Calculated properties

crystal & symmetry & case & theory & calculated band gap [eV] & measured \\
\hline
YVSi$_2$ (0 1 0) & Pmc2$_1$ & 5.4 Å thick & DFT-LDA & 0.0 & - \\
HfTiGe$_2$Si$_2$ (1 1 0) & F222 & 6.6 Å thick & GGA-PBE & 0.0 & - \\
SrCdZnAs$_2$ (11$\bar{2}$0) & P3m1 & 4.3 Å thick & HSE06@PBE & 1.7 & - \\
rock salt ZnO (0 0 1) & - & 4.3 Å thick & GGA-PBE & 0.8 & bulk ZnO (hexagonal): band gap 3.2 eV (300 K, direct) \\